{"formula": "FeTaTe3", "sg": "P21/m", "case": "2D form, number of layers: 2", "xc": "HSE06+D3(BJ)", "net magnetic moment [μB per atom]": 0.49}